Si: silicon with 1 C and 2 Si added, structure b6ae97 was studied in PBEsol, where its energy from the start equals -2.79 eV.

tetragonal UWO$_6$ [P4] was studied in r2SCAN, where its energy of formation equals -2.74 eV per atom.

orthorhombic SrPb [Cmcm] was studied in PBE, where its energy of formation equals -0.55 eV per atom.

Within r2SCAN, orthorhombic Na$_3$VO$_4$ [Pnma] is found to have a volume of 12.3 Å³ per atom.